Calculated properties

[DFT (r2SCAN)] amorphous ternary oxide containing indium and gallium in a mole ratio of 1 to 1, In atom (neighbours O at 2.08, 2.10, 2.13 and 2.23 Å; H at 1.89 Å; nearest metal In at 3.15 Å; 1.89 Å from the defect) at an O vacancy holding one H (charge 0; as H on metal; the missing O was bonded to 2 In and 1 Ga; nearest metals Ga at 2.0 Å, In at 2.0 Å, In at 2.1 Å, In at 3.7 Å and Ga at 3.7 Å) (remark: not checked against measurements; a learned potential made the glass; it may ionize in a larger cell; this method's Ga and In couplings were 30 to 70% too small in two measured radicals; the isotropic part lacks core polarization; this form is never the stable one in HSE06): ¹¹⁵In hyperfine tensor average (A_xx + A_yy + A_zz)/3 = -81.0 MHz, principal ¹¹⁵In hyperfine coupling constant of least magnitude = -54.0 MHz, second-strongest principal hyperfine coupling to the indium-115 nucleus = -92.0 MHz, ¹¹⁵In hyperfine interaction along the principal axis of strongest coupling = -96.0 MHz
[hybrid DFT (HSE06)] zinc-blende AlAs in F-43m, Si on Al's site next to Si on Al's site, in its lowest form at each charge (remark: the pair may not be bound; not checked against measurements): transition level ε(0/2+) measured from the VBM = 1.68 eV, pressure coefficient of the (+2/0) transition level relative to the valence band maximum = 6 meV/GPa, rate of change with pressure of E_C − E_T for the (+2/0) level = -27 meV/GPa
[RPBE-D3//r²SCAN+rVV10] TaCl5/AlN(10-10) adsorption system with a bare substrate, coverage 1.08 per nm², reacted: split into TaCl4 (on Al and N) and Cl (on Al), 1 Ta-Cl bond opened (remark: not checked against measurements; other products may be lower): reactive adsorption energy relative to the gas-phase molecule (negative = exothermic) = -5.57 eV
[r²SCAN on HSE06 geometries] zinc-blende GaAs in F-43m, Ga on As's site next to O on As's site, charge 0, spin 1/2, about C1 symmetry, nucleus: Ga with 4 Ga at 2.37 to 2.50 Å, part of the defect and with the most spin: N↑ − N↓ in the atom's Voronoi cell = 0.231 electrons
[DFT (r2SCAN)] amorphous Ga-Zn oxide (Ga:Zn = 1:2), O atom (bonded to 4 Zn; 3.78 Å from the defect) at interstitial H (charge +1; as a hydroxyl; nearest metals Zn at 2.2 Å, Ga at 2.5 Å, Zn at 2.5 Å, Zn at 2.9 Å and Ga at 3.0 Å) (remark: not checked against measurements; a learned potential made the glass; without the cell's charged background, about 0.2 eV higher per unit of positive charge; with the core hole its sign may differ): O 1s BE shift (initial state only) vs. mean O BE of the defect-free film = -0.31 eV, initial-state ΔBE(O 1s) vs. the same atom without the defect = 0.03 eV
[DD-RSH-CAM] zircon (ZrSiO4), Zr-site vanadium (remark: this method missed its lab check): highest thermodynamically stable charge state = 1 e
[RPBE//rev-vdW-DF2] reaction Ni(tmeda)Cl2* + Al* → Ni(tmeda)Cl* + AlCl* on Al/Ni-terminated NiAl(110) precovered with 12.2 Al per nm², 1.64 nm² cell, tmeda: tetramethylethylenediamine (remark: the surface itself rearranges; the clean surface was searched harder than the layer; the clean surface's cell may differ in width): change in transition-state energy from the clean surface, with both energies relative to the gas = -0.79 eV
[HSE06-D3(BJ)//r²SCAN+rVV10 with a ωB97M-V cluster correction] 2×1-reconstructed Si(001) with all other surface sites terminated by H, reaction In(CH3)3(g) → In(CH3)2* + CH3* (dissociative adsorption) at the two atoms of one dimer (bare Si and bare Si), simulation cell of area 2.36 nm² (remark: not checked against measurements): initial-state adsorption energy ΔE_ads (negative if energetically favourable) = -0.87 eV, ΔE_rxn (separated reactants → product) = -3.31 eV
[DFT (r2SCAN)] cadmium(II) telluride (CdTe), Te-site P next to an interstitial H atom, charge 0, C3v symmetry, local vibrational mode: the 3rd highest of 4, 2-fold degenerate (remark: the structure may be metastable in r2SCAN): ν_harm = 287 cm^-1, harmonic frequency calculated in the 64-atom host supercell with one k-point = 289 cm^-1, harmonic LVM frequency ω after D-for-H substitution at the defect = 273 cm^-1
[RPBE ΔSCF on r²SCAN+rVV10 geometries] TiSi2(001) (Strukturbericht C54, clean surface), surface Ti atom (bonded to 8 Si, and to N of the adsorbate; 0.1 Å above the adsorbate-free surface's top heavy atom; one of 2 alike) beside intact adsorbed Ti(NMe2)4, adsorption density 0.64 nm⁻² (remark: its lab check passed, but had no case like this; the thin slab distorts; the surface is metastable, as it has a lower form; partly dissociated, with a bond stretched by over 18%): Ti 2p3/2 BE shift from the substrate signal = 0.76 eV
[r²SCAN+rVV10] a-SiO2 surface at a coverage of 4.1 F nm⁻², etch step (*O)SiF3 + CF2(g) → SiF3-CF2-*O (CF2 inserting into the Si-O back bond; once the site has reacted with 2 HF), before the step the site Si has bonds of 1.56, 1.57 and 1.57 (to F) and 1.60 Å (to O), of which the 1.60 Å one breaks, 1.45 nm² slab cell (remark: this method missed its lab check on barriers; one patch of a glass that a learned potential made; one site of one small amorphous model; the surface is metastable, as it has a lower form): barrier height ΔE‡ above the adsorbed pre-reaction complex = 0.71 eV, energy of the transition state with respect to the infinitely separated reactants = 0.41 eV, back-reaction barrier = 0.97 eV, E_a,overall (largest value of later-state energy minus earlier-state energy) = 0.71 eV
[r²SCAN molecular dynamics] adsorbate-free monoclinic HfO2(-111), one impact of a neutral 25 eV Kr atom, normal incidence, impact line 0.80 Å from an O atom 1.2 Å below the top and 1.59 Å from a Hf atom 1.2 Å below the top, slab at 0 K, at peak force on the projectile (remark: one trajectory, not a mean): F_net on the projectile = 25.8 eV/Å, distance r from the incident particle to the nearest Hf atom = 1.96 Å, projectile position along the inward surface normal, with the highest host atom as zero = 0.10 Å, projectile kinetic energy = 6.79 eV
[LAK on r²SCAN geometries] amorphous phase of In-Ga-Zn-O with 5:1:3 cation stoichiometry, In atom (bonded to 5 O; to 6 O without the defect; 2.15 Å from the defect) at an O vacancy (charge 0; the missing O was bonded to 1 In, 1 Ga and 1 Zn; nearest metals Ga at 1.4 Å, Zn at 1.6 Å, In at 2.1 Å, Zn at 3.3 Å and Zn at 3.4 Å) (remark: such values missed their lab check, which had only other elements; a learned potential made the glass): QCC C_Q for In-115 = 253 MHz
[harmonic transition-state theory on r²SCAN+rVV10//rev-vdW-DF2] reaction SiH3CH3* → SiH2CH3* + H* on Si-terminated MnP-type RhSi(011) (axes b < a < c) precovered with 4.4 PF3 per nm², A = 1.58 nm² (remark: the same calculation in rev-vdW-DF2 missed its lab check on clean surfaces' barriers; any barrier to entering the layer is left out): decadic logarithm of the reactive sticking coefficient at 300 °C in the absence of blocking by the layer = -1.2
[optB88-vdW on rev-vdW-DF2 geometries] bare tetragonal SrTiO3(001), TiO2-ended, ordered monolayer of the phosphonic acid C8H19O3P (R-PO(OH)2 → RPO3H* + H*, R = octyl, H* on a surface anion) (remark: not checked against measurements; a small difference, which magnifies errors; at one density or more, a proton has passed between the heads, so the equation gives their average form): reaction energy per additional molecule as coverage goes from 3.30 to 4.95 nm⁻² (negative if favourable) = -2.2 eV
[optB86b-vdW] a 5-layer stack of GaS in AbbA BccB AbbA BccB AbbA stacking, sites lettered from the bottom, anions in capitals (remark: not checked against measurements; this method probably binds layers somewhat too strongly): layer-layer binding energy per vdW interface = 19.28 meV/Å²
[HISS] N dangling bond (backed by two Si) with S in place of the N near the interface of Si3N4 on the polar faces of GaN, depth 2.5 Å in a-Si3N4 from interface 2 with the N face (000-1) of GaN (remark: one site in one model; a metastable level in HSE06; the same calculation in HSE06 missed its lab check): thermodynamic charge transition level ε(+2/+1) referenced to the GaN valence band maximum = 1.78 eV, thermodynamic charge transition level ε(+1/0) referenced to the GaN valence band maximum = 1.78 eV
[CCSD(T)//ωB97X-D3(BJ)] Pt(CO)2(NH3)⁺ + CO + 2e⁻ channel in electron ionization of gas-phase Pt(CO)3(NH3) (remark: not checked against measurements): thermochemical threshold at 0 K = 8.02 eV
[hybrid DFT (HSE06)] bixbyite indium sesquioxide in #206, interstitial F atom (remark: a lower state may be missing; the guest may have taken a host atom's site; the host's gap may be too narrow; this method missed its lab check): transition level ε(1-/1+) measured from the VBM = 1.42 eV, transition level ε(1-/1+) measured down from the CBM = 1.19 eV
[LAK with a full core hole on r²SCAN geometries] amorphous InGaZnO4 of low density (5.24 g/cm³), O atom (of those within 4 Å) whose 1s level changes most at an O vacancy (charge +2) (remark: such values missed their lab check; a learned potential made the glass; some sites aren't minima in HSE06; most sites include a lasting rearrangement of the glass): arithmetic mean of the oxygen K-edge onsets of 35 sites (defined at 0.25 Mb, 1 eV spectral broadening, energy axis calibrated with the measured ZnO peak) = 531.47 eV, min E_onset of the O K edge (35 sites, σ_abs = 0.25 Mb, broadening 1 eV, aligned to exp. ZnO peak) = 529.96 eV, maximum O K-edge absorption onset over 35 sites (cross-section threshold 0.25 Mb, 1 eV broadening, calibrated to the measured ZnO peak) = 532.33 eV, standard deviation (1σ) of the O K-edge absorption onset over 35 sites = 0.61 eV, mean O K-edge onset energy of the 3 sites coordinated by 1 Ga and 2 Zn (at a cross section of 0.25 Mb, 1 eV broadening, aligned to the experimental ZnO peak) = 531.25 eV, mean O K-edge onset energy of the 3 sites coordinated by 2 In and 1 Ga (at a cross section of 0.25 Mb, 1 eV broadening, aligned to the experimental ZnO peak) = 531.40 eV
[r²SCAN+rVV10] scandium and phosphorus co-doped tetragonal-phase HfO2 (P42/nmc), at 3.12% and 3.12% of cation sites, respectively, fully relaxed Hf30ScPO64 supercell, one special quasi-random structure: ECN of O = 3.2, mean bond distance of O to its bonded neighbours = 2.093 Å
[DFT (r2SCAN)] amorphous MgSiO3 with one added La atom, for q = +3, averaged over cells with only the lowest-energy site of each counted (remark: this method missed its lab check; a learned potential made the glass): minimum interatomic distance to La = 2.34 Å
[r²SCAN-D4/SMD//B3LYP-D4 with no outer waters] aqueous conversion of [Ce(C3H3O4)(H2O)7]³⁺ (tricapped trigonal prismatic, singlet, ligand bound by 2 carboxyl O, protonated at carboxyl O) to [Ce(C3H3O4)(H2O)8]³⁺ (tricapped trigonal prismatic, singlet, ligand bound by 1 carboxyl O, protonated at carboxyl O), balanced by liquid water; ligand, in any protonation state: malonate (remark: not checked against measurements): standard Gibbs free energy change at 25 °C = 2.8 kJ mol⁻¹
[rev-vdW-DF2//r²SCAN+rVV10] initially bare 4H-SiC(11-20), after adsorbing 14.9 HCl per nm², reaction HCl(g) → HCl(surface, split or whole), 1.07 nm² cell (remark: r2SCAN+rVV10 missed its lab check on metals; a rebuilt layer, which a real surface needn't reach): integral reaction energy at this coverage, averaged from zero coverage = -1.88 eV, average ΔE of reaction over the coverage range from 11.2 per nm² to the present coverage = -0.52 eV
[ωB97M-V/SMD//B3LYP-D4] cleavage of the Si–O bond by aqueous OH⁻ in the SiF3-OSi(OH)3 cluster model of SiO2, 6 additional explicit water molecules, 1 M etchant, associative mechanism (remark: this method missed its lab check): Gibbs free energy of activation ΔG‡ at 25 °C for the greatest climb from the reactants or any previously reached minimum = 57.0 kJ mol⁻¹, log10 of the reaction rate per bond in 1/s from the Eyring equation at 25 °C with 1 M etchant = 2.8
[HISS] interstitial O near the interface of ZrO2/SiO2 on Si(001), 0.9 Å into the amorphous SiO2 from interface 1, the upper (001) face of Si against SiO2, bonded to 2 Si at charge +1, bonded to 2 Si at charge -2 (remark: one site in one model; a metastable level in HSE06; its rebonding leaves an atom further out short of a bond; the defect moves or rebonds away from this site; not converged with the cell's size; the same calculation in HSE06 missed its lab check): E_t − E_v (+1/0), Si = 0.26 eV, E_t − E_v (0/-1), Si = 0.89 eV
[RPBE on rescaled r²SCAN geometries] tantalum monocarbide (TaC) in #225, free-standing (111) slab, 1.16 nm thick,, thickness 9 atomic layers, two Ta-terminated surfaces, T = 300 K, I ∥ [1-21] (remark: not checked against measurements): conductance per unit width in the ballistic limit (Fermi energy shifted by -0.2 eV) = 7.38 G₀/nm, conductance per unit width in the ballistic limit (Fermi energy shifted by -0.1 eV) = 5.49 G₀/nm, conductance per unit width in the ballistic limit (Fermi energy shifted by +0.1 eV) = 8.12 G₀/nm, conductance per unit width in the ballistic limit (Fermi energy shifted by +0.2 eV) = 8.98 G₀/nm
[PBE0-D3(BJ)/SMD//B3LYP-D4] reaction of the F⁻ anion with Zr(OH)3–OZr(OH)3 (model compound for ZrO2) that cleaves the Zr–O linkage in water, 1 supplementary explicit water, [etchant] 1 mol/L, the new group coordinating to the metal as the first step (remark: this method missed its lab check; the change with temperature is unreliable; the metal has fewer neighbors than in many solids, so may react far more easily than its film; the metal may hold too few waters; with so few waters the barrier may be far off; ωB97M-V's barriers on metals are below measured ones; forms with a further bridge, which can be much lower, were left out): log10 of the reaction rate per bond in 1/s from the Eyring equation at 80 °C with 1 M etchant = 3.9
[DFT (r2SCAN)] glassy Ga2O3, O atom (bonded to 3 Ga; 2.42 Å from the defect) at an O vacancy (charge +2; the missing O was bonded to 3 Ga; nearest metals Ga at 1.6 Å, Ga at 2.1 Å, Ga at 2.2 Å, Ga at 3.1 Å and Ga at 3.3 Å) (remark: not checked against measurements; a learned potential made the glass; includes a lasting rearrangement of the glass; without the cell's charged background, about 0.2 eV higher per unit of positive charge; with the core hole its sign may differ): O 1s BE shift (initial state only) vs. mean O BE of the defect-free film = -0.13 eV, initial-state ΔBE(O 1s) vs. the same atom without the defect = -0.07 eV
[DD-PBE0 + transition-state theory with r²SCAN prefactors] interstitial H in amorphous In-Sn oxide (In:Sn = 5:1), mean over samples (remark: a learned potential made the glass; the activation energy is too high, to judge by measurements on In-Ga-Zn oxides): log10 diffusion coefficient (cm²/s) of the defect with charge +1 at T = 100 °C = -19.3, log10 diffusion coefficient (cm²/s) of the defect with charge +1 at T = 200 °C = -15.6, log10 diffusion coefficient (cm²/s) of the defect with charge +1 at T = 300 °C = -13.2, log10 diffusion coefficient (cm²/s) of the defect with charge +1 at T = 400 °C = -11.4
[RPBE at r²SCAN's lattice] gallium(III) nitride (GaN), Ga-site Li next to Ga-site Mg, charge -1, C1 but nearly Cs symmetry, local vibrational mode: the highest of 5, mostly of atoms other than the defect's Li, in a phonon gap (remark: its lab check passed, but had no case like this): ν_harm = 483 cm^-1
[TASK] V_O–H complex near the interface of Al2O3 with In-terminated InP(001), 0.1 Å into the amorphous Al2O3 from interface 1, the upper cation-terminated (001) face of InP against Al2O3 (remark: one site in one model; shallow levels aren't counted; the passivant doesn't stay bonded at the defect; a nearby site is lower; a lower state of another sort isn't counted; includes a wider rearrangement of the stack): lowest-energy charge state with the Fermi level at the InP valence band edge = 3 e, q(E_F = E_CBM), InP = -1 e